At the HISS level, a neutral In vacancy in tetragonal GaIn2Ag9 (P4/mmm) (24 atoms per supercell) shows a density of states within about 0.4 eV of the Fermi level of 0.255 states/eV per atom.

At the DFT (PBEsol) level, hexagonal Fe3UB2 (P6/mmm) shows a density of states within about 0.4 eV of the Fermi level of 0.860 states/eV per atom.

According to r2SCAN-L, a Pb-for-In substitution in hexagonal InTa4C3 (P6_3/mmc) (dopant: Pb, 25%) has a density of states within about 0.4 eV of the Fermi level of 0.308 states/eV per atom.

At the hybrid DFT (HSE06) level, a Si-for-Ge substitution (4-fold site) in orthorhombic InIr4Sr2Ge3 (C222) (1 out of 9) shows a density of states within about 0.4 eV of the Fermi level of 0.340 states/eV per atom.

At the DFT (r2SCAN) level, Pd2Mn2PtNi2 (Amm2) (remark: not the ground state) shows a density of states within about 0.4 eV of the Fermi level of 0.701 states/eV per atom, a spin polarisation near the Fermi level of -47.70 %, a largest spin moment on one atom of 4.214 μB and an energy of mixing from Pd2Pt3Ni2 and Pd2Mn3Ni2 in the I4mm structure of -177.3 meV/atom.

According to DFT (r2SCAN), a N-for-C substitution (next to 3 Mo and 3 Ta) in trigonal MoTa3C2 (P3m1) (1 out of 8) has a density of states within about 0.4 eV of the Fermi level of 0.346 states/eV per atom.

According to hybrid DFT (HSE06), tetragonal Bi7Hf4Sb (I-42m) (remark: doubtful) has a density of states within about 0.4 eV of the Fermi level of 0.297 states/eV per atom.

According to HISS, a Li-for-Zn substitution in hexagonal Al3ZnNb2 (P6_3/mmc) (1 out of 6) has a density of states within about 0.4 eV of the Fermi level of 0.268 states/eV per atom.

According to optB86b-vdW, an As-for-Ni substitution in cubic Ni3Si (Pm-3m) (1 out of 24) has a density of states within about 0.4 eV of the Fermi level of 0.575 states/eV per atom.

At the DFT (r2SCAN) level, a Zr-for-Ti substitution (next to 12 Co, 2 Ta and 2 Ti) in tetragonal Co8TaTi3 (P-4m2) (1 out of 6) (remark: doubtful) shows a density of states within about 0.4 eV of the Fermi level of 1.089 states/eV per atom, a spin polarisation near the Fermi level of -18.41 %, a net spin moment of the cell of 18.03 μB and a largest spin moment on one atom of 1.539 μB.

According to MS-PBEl, a Ni-for-Co substitution in tetragonal Al5Cu2CoRu2 (P4mm) (1 out of 4) (remark: doubtful) has a density of states within about 0.4 eV of the Fermi level of 0.359 states/eV per atom and a net spin moment of the cell of 1.632 μB.

At the hybrid DFT (HSE06) level, a Nb-for-Sc substitution (8-fold site) in hexagonal Sc5Ge3 (P6_3/mcm) (dopant: Nb, 10%) shows a density of states within about 0.4 eV of the Fermi level of 0.426 states/eV per atom.